First-principles data

NiMnSe2 (R3m), isolated sheet, number of layers: 1 by rev-vdW-DF2 (remark: doubtful) -> work function 4.7 eV
PtGa4 (Ccce), (110) surface, 10.1 Å film by r²SCAN -> work function 4.2 eV
MoPt2-type Ni2V, (001) surface, t_film = 7.5 Å by GGA-PBEsol -> work function 5.0 eV
CuNaAs (P63/mmc), (11-20) surface, t_film = 8.1 Å by r²SCAN -> work function 4.6 eV
NbTiSi4 (F222), (110) surface, t_film = 6.2 Å by GGA-PBEsol -> work function 4.2 eV
AuCu2Sn (Ama2), (100) surface, 8.7 Å film by GGA-PBEsol -> work function 4.6 eV
NiCoVSi3 (R3m), (11-20) surface, t_film = 7.6 Å by GGA-PBE -> work function 4.6 eV
Cu2Al3 (Immm), (001) surface, 6.9 Å film by DFT-LDA -> work function 4.0 eV
NiCoSi4 (P4/nmm), (100) surface, t_film = 3.8 Å by GGA-PBEsol -> work function 4.7 eV
NiRuSi4 (P4/mmm), (101) surface, t_film = 12.8 Å by PW91 -> work function 4.9 eV
hcp Ru (P63/mmc), (0001) surface, 17.0 Å film by GGA-PBEsol -> work function 5.1 eV; vs lab value: work function = 5.52 eV (single crystal, (0001) face, photoemission)
ZrTiSe2Te2 (Pm), sheet, 2 layers by PBE+D3(BJ) (remark: doubtful) -> work function 4.9 eV
Mo3W4 (I4/mmm), (110) surface, t_film = 6.7 Å by r²SCAN -> work function 4.8 eV
PdNiGeSi (Pmn21), (010) surface, 17.1 Å film by PBE+D2 -> work function 4.7 eV
Ni2GaBi (Pmn21), (100) surface, 4.0 Å film by GGA-PBE -> work function 4.3 eV
hcp Cd, (0001) surface, t_film = 15.9 Å by r²SCAN -> work function 3.9 eV; vs lab value: Cd (P63/mmc): work function = 4.1 eV (value at 0 K)
Pt2GeSi (Pmn21), (100) surface, 5.5 Å film by GGA-PBE -> work function 4.7 eV
Ru3Ni (Cmc21), (110) surface, 4.5 Å film by DFT-LDA -> work function 4.9 eV
Co, slab cut parallel to the (111) plane, about 10 Å thick, with platinum in place of the outermost cobalt by vdW-DF -> work function 5.3 eV
SnPbNF (Pmm2), isolated sheet, layer count 3 by rev-vdW-DF2 (remark: doubtful) -> work function 5.2 eV
cubic GaV4S8, (001) surface, t_film = 14.4 Å by GGA-PBEsol -> work function 5.3 eV
GeSSe (P2/m), isolated sheet, number of layers: 1 by PBE+D3(BJ) -> work function 5.7 eV
CaF2-type CoSi2, (111) surface, t_film = 9.3 Å by rVV10 -> work function 5.3 eV; vs lab value: CoSi2 (Fm-3m): work function = 4.62 eV (polycrystal)
SnLiMg (F-43m), (110) surface, t_film = 11.2 Å by DFT-LDA -> work function 4.0 eV